Calculated properties

When an atomically thin sheet of orthorhombic NbMoSe₃Te in No. 31 (number of layers: 2) is calculated with rVV10 (remark: doubtful), the WF is 5.56 eV. We ran DFT (LDA) on hcp barium metal(10-10) (t_film = 3.8 Å) and found that its WF is 2.54 eV. Measurements on Ba (Im-3m) find a work function of 2.49 eV (average of many determinations). We ran r2SCAN+SOC on the (001) surface of PdBiTe in P213 (13.3 Å film) and found that its WF is 4.50 eV. When a (110) film of Ta3Pt4 (about 7 Å thick, with Mo for the outermost Ta) is calculated with DFT-r2SCAN (remark: doubtful), the WF is 4.80 eV. When a (0001) film of Sc2Ni6Si (about 11 Å thick (on the ordered crystal's own axes), with Pt for the outermost Ni) is calculated with DFT-PBEsol, the WF is 4.83 eV. We ran DFT-HSE06 on a (100)-oriented slab of CaZn₂GaAl (~10 Å slab cut parallel to the {100} planes of the tetragonal parent structure) and found that its WF is 3.97 eV. When tetragonal CaRh₂Ge₂(1 0 0) in No. 139 (t_film = 4.1 Å) is calculated with r2SCAN+rVV10, the WF is 4.33 eV. We ran DFT-r2SCAN on orthorhombic Sc₃Rh(1 1 0) in No. 62 (t_film = 7.8 Å) and found that its WF is 3.61 eV.